DFT results

gaseous GeMe3(O2CH), name: (formato)trimethylgermane / binary-encounter-Bethe (BEB) theory on Hartree-Fock orbitals with an ωB97M-V threshold (remark: not checked against measurements) / σ_ion (total, electron impact, 100 eV): 15.7 Å² / σ_ion (total, electron impact, 200 eV): 12.7 Å² / σ_ion (total, electron impact, 500 eV): 7.58 Å² / σ_ion (total, electron impact, 1000 eV): 4.62 Å²
gaseous Al(CH2SiMe3)Cl2, name: dichloro(trimethylsilylmethyl)aluminium / binary-encounter-Bethe (BEB) theory on Hartree-Fock orbitals with an ωB97M-V threshold (remark: not checked against measurements) / σ_ion (total, electron impact, 100 eV): 21.8 Å² / σ_ion (total, electron impact, 200 eV): 16.9 Å² / σ_ion (total, electron impact, 500 eV): 9.67 Å² / σ_ion (total, electron impact, 1000 eV): 5.80 Å²
gaseous TiCl3(OAc), name: (acetato)trichlorotitanium / binary-encounter-Bethe (BEB) theory on Hartree-Fock orbitals with an ωB97M-V threshold (remark: not checked against measurements; Hartree-Fock's electronic state may differ from DFT's) / σ_ion (total, electron impact, 100 eV): 17.6 Å² / σ_ion (total, electron impact, 200 eV): 14.4 Å² / σ_ion (total, electron impact, 500 eV): 8.62 Å² / σ_ion (total, electron impact, 1000 eV): 5.27 Å²
gaseous ZrCl3Br, name: bromotrichlorozirconium / binary-encounter-Bethe (BEB) theory on Hartree-Fock orbitals with an ωB97M-V threshold (remark: not checked against measurements; Hartree-Fock's electronic state may differ from DFT's) / σ_ion (total, electron impact, 100 eV): 15.5 Å² / σ_ion (total, electron impact, 200 eV): 12.0 Å² / σ_ion (total, electron impact, 500 eV): 6.91 Å² / σ_ion (total, electron impact, 1000 eV): 4.15 Å²
gaseous SiH3Br, name: bromosilane / binary-encounter-Bethe (BEB) theory on Hartree-Fock orbitals with an ωB97M-V threshold (remark: not checked against measurements) / σ_ion (total, electron impact, 100 eV): 7.79 Å² / σ_ion (total, electron impact, 200 eV): 5.76 Å² / σ_ion (total, electron impact, 500 eV): 3.20 Å² / σ_ion (total, electron impact, 1000 eV): 1.89 Å²
gaseous ZnClI, name: chloroiodozinc / binary-encounter-Bethe (BEB) theory on Hartree-Fock orbitals with an ωB97M-V threshold (remark: not checked against measurements) / σ_ion (total, electron impact, 100 eV): 10.1 Å² / σ_ion (total, electron impact, 200 eV): 7.89 Å² / σ_ion (total, electron impact, 500 eV): 4.73 Å² / σ_ion (total, electron impact, 1000 eV): 2.93 Å²
gaseous AlMe2(NCO), name: (isocyanato)dimethylaluminium / binary-encounter-Bethe (BEB) theory on Hartree-Fock orbitals with an ωB97M-V threshold (remark: not checked against measurements) / σ_ion (total, electron impact, 100 eV): 12.3 Å² / σ_ion (total, electron impact, 200 eV): 9.89 Å² / σ_ion (total, electron impact, 500 eV): 5.86 Å² / σ_ion (total, electron impact, 1000 eV): 3.57 Å²
gaseous BCl3(AsH3), name: (arsine)trichloroboron / binary-encounter-Bethe (BEB) theory on Hartree-Fock orbitals with an ωB97M-V threshold (remark: not checked against measurements) / σ_ion (total, electron impact, 100 eV): 15.1 Å² / σ_ion (total, electron impact, 200 eV): 11.5 Å² / σ_ion (total, electron impact, 500 eV): 6.54 Å² / σ_ion (total, electron impact, 1000 eV): 3.91 Å²
gaseous MoH2Cl4, name: tetrachlorodihydridomolybdenum / binary-encounter-Bethe (BEB) theory on Hartree-Fock orbitals with an ωB97M-V threshold (remark: not checked against measurements; Hartree-Fock's electronic state may differ from DFT's) / σ_ion (total, electron impact, 100 eV): 16.3 Å² / σ_ion (total, electron impact, 200 eV): 12.8 Å² / σ_ion (total, electron impact, 500 eV): 7.42 Å² / σ_ion (total, electron impact, 1000 eV): 4.48 Å²
gaseous FeOBr, name: bromooxoiron / binary-encounter-Bethe (BEB) theory on Hartree-Fock orbitals with an ωB97M-V threshold (remark: not checked against measurements; its ionization threshold is unsure; Hartree-Fock's electronic state may differ from DFT's) / σ_ion (total, electron impact, 100 eV): 7.81 Å² / σ_ion (total, electron impact, 200 eV): 6.47 Å² / σ_ion (total, electron impact, 500 eV): 4.02 Å² / σ_ion (total, electron impact, 1000 eV): 2.51 Å²
gaseous SnO2, name: tin dioxide / binary-encounter-Bethe (BEB) theory on Hartree-Fock orbitals with an ωB97M-V threshold (remark: not checked against measurements) / σ_ion (total, electron impact, 100 eV): 6.45 Å² / σ_ion (total, electron impact, 200 eV): 5.30 Å² / σ_ion (total, electron impact, 500 eV): 3.21 Å² / σ_ion (total, electron impact, 1000 eV): 1.97 Å²
gaseous Si(iPr)F3, name: trifluoro(isopropyl)silane / binary-encounter-Bethe (BEB) theory on Hartree-Fock orbitals with an ωB97M-V threshold (remark: not checked against measurements) / σ_ion (total, electron impact, 100 eV): 12.2 Å² / σ_ion (total, electron impact, 200 eV): 10.4 Å² / σ_ion (total, electron impact, 500 eV): 6.48 Å² / σ_ion (total, electron impact, 1000 eV): 4.03 Å²
gaseous IrO2H, name: hydridodioxoiridium / binary-encounter-Bethe (BEB) theory on Hartree-Fock orbitals with an ωB97M-V threshold (remark: not checked against measurements; Hartree-Fock's electronic state may differ from DFT's) / σ_ion (total, electron impact, 100 eV): 7.23 Å² / σ_ion (total, electron impact, 200 eV): 6.24 Å² / σ_ion (total, electron impact, 500 eV): 3.93 Å² / σ_ion (total, electron impact, 1000 eV): 2.45 Å²
gaseous BCl2(OH), name: dichloro(hydroxy)borane / binary-encounter-Bethe (BEB) theory on Hartree-Fock orbitals with an ωB97M-V threshold (remark: not checked against measurements) / σ_ion (total, electron impact, 100 eV): 8.83 Å² / σ_ion (total, electron impact, 200 eV): 7.09 Å² / σ_ion (total, electron impact, 500 eV): 4.19 Å² / σ_ion (total, electron impact, 1000 eV): 2.55 Å²
gaseous SbCl3(OH2), name: aquatrichloroantimony / binary-encounter-Bethe (BEB) theory on Hartree-Fock orbitals with an ωB97M-V threshold (remark: not checked against measurements) / σ_ion (total, electron impact, 100 eV): 14.6 Å² / σ_ion (total, electron impact, 200 eV): 11.4 Å² / σ_ion (total, electron impact, 500 eV): 6.56 Å² / σ_ion (total, electron impact, 1000 eV): 3.94 Å²
gaseous AlCl2(SH), name: dichloro(sulfanyl)aluminium / binary-encounter-Bethe (BEB) theory on Hartree-Fock orbitals with an ωB97M-V threshold (remark: not checked against measurements) / σ_ion (total, electron impact, 100 eV): 11.6 Å² / σ_ion (total, electron impact, 200 eV): 8.80 Å² / σ_ion (total, electron impact, 500 eV): 4.97 Å² / σ_ion (total, electron impact, 1000 eV): 2.96 Å²